dissociation step *CCHCO → *CHC + *CO on the (211) facet of Ir / optB88-vdW//rev-vdW-DF2 (remark: not checked against measurements) / reaction energy (each species adsorbed separately): -1.30 eV
the reaction Al(CH3)3F* + MoF4* → Al(CH3)2F* + Mo(CH3)F4* on Mo(110) / rev-vdW-DF2 (remark: this method puts whole depositions too far uphill; a pose with a barely broken bond is lower) / reaction energy (each species adsorbed separately): -0.21 eV
the reaction H2O* + O* → 2 OH* on Si-terminated tetragonal MoSi2(112) precovered with 14.5 O per nm², 1.24 nm² cell / rev-vdW-DF2 (remark: not checked against measurements; the surface itself rearranges; the layer rearranges into a lower form than its reference; the layer has a lower arrangement that the search missed; may include a further rebuilding of the surface) / reaction energy (each species adsorbed separately): 0.06 eV
clean Ru(0001), reaction OMe* → O* + CH3* (ligand's decomposition on a metal; following MeOH → OMe* + H), 1.01 nm² cell / rev-vdW-DF2//r2SCAN+rVV10 (remark: not checked against measurements) / reaction energy: -0.85 eV / reaction energy (to the product, at the best site found): -0.96 eV
the reaction SiH4* + Br* → SiH3* + HBr* on Si-terminated TiSi(210) (axes b < c < a) / rev-vdW-DF2 (remark: not checked against measurements) / reaction energy (each species adsorbed separately): 1.20 eV
the reaction ScCl* → Sc* + Cl* on Sc/Si-terminated ScSi(010) (axes c < a < b) / r2SCAN+rVV10//rev-vdW-DF2 (remark: this method puts whole depositions too far uphill; the program warned about an electronic state) / reaction energy (each species adsorbed separately): 0.74 eV
dissociation of SiH$_3$N(C(CH$_3$)(NCH(CH$_3$)$_2$))(CH(CH$_3$)$_2$)* into iPr-amd* and SiH$_3$* on Ni-terminated δ-Ni$_2$Si(100) (b < a < c setting), iPr-amd: N,N'-diisopropylacetamidinate / r2SCAN+rVV10//rev-vdW-DF2 (remark: not checked against measurements) / reaction energy (each species adsorbed separately): -0.71 eV
amorphous SiO2 with 4.1 OH per nm², reaction O-H* + Mo(NMe2)4 → O-Mo(NMe2)3* + HNMe2 (Mo(NMe2)4 = tetrakis(dimethylamido)molybdenum) at a full inhibitor layer of (dimethylamino)trimethylsilane (bound by SiMe3(NMe2) + H* → SiC3H9* + C2H7N; 2.8 per nm²), less one molecule per cell,, 1.45 nm² cell / rev-vdW-DF2//r2SCAN+rVV10 (remark: not checked against measurements; one patch of a glass that a learned potential made; the slab has a lower form) / reaction energy (from the separated reactants to the separated products): -0.07 eV
otherwise clean Si(001)-2×1 under +1.5% in-plane strain, reaction SiH2* → SiH* + H* (decomposition of an adsorbed fragment; the group's H moves to a surface Si atom that is bonded to its site) bridging neighbouring atoms of two dimers in one row (Si and Si), 2.44 nm² cell / RPBE//r2SCAN+rVV10 (remark: not checked against measurements; a bare dimer is flat rather than buckled in some state; a state with two lone dangling bonds may have a lower, spin-polarized form; on this stretched face a flat dimer may be lower) / reaction energy: 0.14 eV
the reaction Rh(acac)(CO)* → Rh(acac)* + CO* on Rh(211), acac: acetylacetonate / rev-vdW-DF2 (remark: this method puts whole depositions too far uphill) / reaction energy (each species adsorbed separately): -0.21 eV
the reaction Ni(CH2CHCH2)(Cp)* → Ni(cyclo[CCHCHCHCH])(CH2CHCH2)* + H* on Al/Ni-terminated NiAl(110) precovered with 12.8 Al per nm², 0.94 nm² cell / r2SCAN+rVV10//rev-vdW-DF2 (remark: this method puts whole depositions too far uphill; the surface itself rearranges; an adsorbed state may be short-lived) / reaction energy (each species adsorbed separately): -1.12 eV
clean W(110), reaction Mo(NMe2)4 → C8H23MoN4* + H* (by C-H scission; Mo(NMe2)4 = tetrakis(dimethylamido)molybdenum) at a full inhibitor layer of acetylacetone (enol) (bound by Hacac → C5H7O2* + ½ H2; 2.7 per nm²), less one molecule per cell,, 1.48 nm² cell / optB88-vdW//r2SCAN+rVV10 (remark: not checked against measurements) / reaction energy (from the separated reactants to the adsorbed products): -1.51 eV
Al(CH$_3$)$_3$* → Al(CH$_3$)$_2$* + CH$_3$* on Al/Rh-terminated RhAl(110) / optB88-vdW//rev-vdW-DF2 (remark: this method puts whole depositions too far uphill) / reaction energy (each species adsorbed separately): -0.01 eV
elementary step MoO(OH)* + * → MoO* + OH* on Si-terminated Mo$_3$Si(110) / RPBE//rev-vdW-DF2 (remark: this method puts whole depositions too far uphill) / reaction energy (each species adsorbed separately): 0.35 eV